[rev-vdW-DF2] bare GaN(10-10), ordered monolayer of the amine C12H27N (R-NH2 → RNH2*, R = dodecyl), 3.04 molecules per nm², 1 per cell (remark: this kind of calculation missed its lab check; such tilts were far too large; protons moved, so the layer isn't quite the equation's product): chain tilt with respect to the substrate normal = 59 °
[rev-vdW-DF2] bare RuO2(110), ordered monolayer of the carboxylic acid C13H26O2 (R-COOH → RCOO* + H*, R = dodecyl, H* on a surface anion), 2.55 molecules per nm², 1 per cell (remark: this kind of calculation missed its lab check; r2SCAN+rVV10's magnetism here may be an artefact; such tilts were far too large; without spin, though the layer may be magnetic): chain tilt with respect to the substrate normal = 62 °
[rev-vdW-DF2] bare (111)-oriented nickel surface, ordered monolayer of the amine C8H19N (R-NH2 → RNH2*, R = octyl), 4.81 molecules per nm², 1 per cell (remark: this kind of calculation missed its lab check; such tilts were far too large): chain tilt with respect to the substrate normal = 32 °
[rev-vdW-DF2] bare Pd(111), ordered monolayer of the carboxylic acid C9H18O2 (R-COOH → RCOO* + ½ H2, R = octyl), 3.81 molecules per nm², 1 per cell (remark: this kind of calculation missed its lab check; r2SCAN+rVV10's magnetism here may be an artefact; such tilts were far too large): chain tilt with respect to the substrate normal = 50 °